Computed values

Within r²SCAN+rVV10, CuMg2InSe4 [#8] is found to have a magnetic moment of 0.00 μB/atom. Within r2SCAN meta-GGA, hexagonal ScRuSi is found to have a V/N of 15.3 Å³ per atom. Sr6Sn2ON [#225] was studied in r2SCAN meta-GGA, where its density equals 4.72 g/cm³, its E_hull (compound itself excluded from the hull) equals -17 meV per atom, its cohesive energy equals 3.75 eV/atom and its density of states at the Fermi energy equals 0.51 per eV per atom. Within r2SCAN meta-GGA, LaZnSbO [#129] is found to have an E_form of -1.95 eV/atom. Ca2AuN [#63] was studied in r2SCAN meta-GGA, where its magnetic moment equals 0.00 μB/atom. Within r2SCAN meta-GGA, cubic calcium titanate [#221] is found to have a bulk modulus B_0 of 195 GPa. As measured, CaTiO3 (Pnma) has a bulk modulus of 176 GPa. CaSn2O3 [#62] was studied in r²SCAN+rVV10, where its G equals 19 GPa and its tensile modulus equals 48 GPa. Within r2SCAN meta-GGA, barium calcium tungstate (Ba2CaWO6) [#87] is found to have a largest eigenvalue of κ_lat (r2SCAN, phonon BTE, T = 300 K) of 1.42 W m⁻¹ K⁻¹.